First-principles data

Crystal & Space group & Case & Theory & Remark & Result \\
\hline
bare (010) face of beta-Ga$_{2}$O$_{3}$ & - & F atom (bonded to 2 Ga of the surface) of reacted SiF4 (split into F3Si (on Ga and O) and F (on Ga)), adsorbed at an areal density of 0.73/nm² & r²SCAN ΔSCF on r²SCAN+rVV10 geometries & its lab check passed, but had no case like this; the surface is metastable, as it has a lower form; other products may be lower & core-level F 1s binding energy (from the vacuum level of the adsorbate-free surface, calibrated to one measured line) 691.44 eV \\
InAl3P4 & P-43m & Sb on In's site, an ordered alloy & r²SCAN with HSE06 band edges & - & zero phonon line (electron capture at charge +2) 1.24 eV; relaxation energy (electron capture at charge +2) 0.28 eV; mean phonon energy (electron capture at charge +2) 40 meV; lower bound on the Huang Rhys factor (electron capture at charge +2) 6.9; classical barrier to nonradiative capture (electron capture at charge +2) 0.83 eV; emission width at 300 K (electron capture at charge +2) 0.31 eV \\
amorphous 4:1:1 indium-gallium-zinc oxide & - & In atom (bonded to 5 O; 2.26 Å from the defect) at an O vacancy holding one H (charge +1; as H on metal; the missing O was bonded to 4 In; nearest metals In at 2.1 Å, In at 2.2 Å, In at 2.3 Å, In at 2.8 Å and In at 3.8 Å) & LAK on r²SCAN geometries & such values missed their lab check, which had only other elements; a learned potential made the glass & quadrupole coupling C_Q of ¹¹⁵In 249 MHz \\
m-hafnium oxide & - & Cu–Ca defect pair (Cu$_{\mathrm{i}}$–Ca$_{\mathrm{Hf}}$), charge 0, spin 1/2, about C1 symmetry, nucleus: Hf with 7 O at 2.05 to 2.22 Å and 1 Cu at 2.58 Å, 2.58 Å from the atom with the most spin & r²SCAN on HSE06 geometries & - & net spin on the atom (in its Voronoi cell) -0.006 electrons \\
interstitial O in non-crystalline Ga-Zn oxide of metal ratio Ga:Zn = 1:1 & - & E$_{F}$ = E$_{CBM}$, μ = ½E(O$_{2}$) & HSE06 (relaxed in HSE06) & a learned potential made the glass; not checked against measurements, and a related check on crystals missed & standard deviation over sites of the formation energy (charge 0) 0.18 eV; standard deviation over sites of the formation energy (charge -1) 0.30 eV; standard deviation over sites of the formation energy (charge -2) 0.44 eV \\
BiSbTe$_{3}$ & P2/m & N interstitial, chemically ordered alloy, elemental reservoirs (Δμ$_{i}$ = 0 for all species) & rev-vdW-DF2 with HSE06 band edges & an unsure finite-size correction; a lower state may be missing; not checked against measurements & formation energy with Fermi level in mid gap 2.20 eV; most stable charge with Fermi level in mid gap -1 e \\
a-InGaZnO$_{4}$ obtained at a quenching rate of 3 K ps⁻¹ & - & O atom (neighbours Ga at 1.79 Å (which has 3 O), In at 2.08 Å (5 O), In at 2.13 Å (6 O); 3.31 Å from the defect) at an O vacancy holding one H (charge 0; as H on metal; the missing O was bonded to 1 In, 1 Ga and 2 Zn; nearest metals Ga at 2.0 Å, In at 2.1 Å, Zn at 2.1 Å, Ga at 2.9 Å and Zn at 3.3 Å) & HSE06 on r²SCAN geometries & not checked against measurements; a learned potential made the glass; this form is never the stable one in HSE06 & isotropic ¹⁷O hyperfine coupling -30.0 MHz; principal ¹⁷O hyperfine value (smallest in size) -20.1 MHz; principal ¹⁷O hyperfine value (middle in size) -20.3 MHz; principal ¹⁷O hyperfine value (largest in size) -49.6 MHz \\
zirconium nitride & Fm$\bar{3}$m & La diffusion via vacancies, Zr-substitutional, in a pair with V_Zr, rich limits at Δμ$_{i}$ = 0 or zero vacancy formation energy, whichever is reached first, without other compounds & optB86b-vdW on r²SCAN geometries & the same calculation in r2SCAN missed its lab check; diffusion in real samples may be far faster & activation energy of diffusion with equilibrium vacancies (Zr-rich) 7.02 eV; activation energy of diffusion with equilibrium vacancies (N-rich) 4.20 eV \\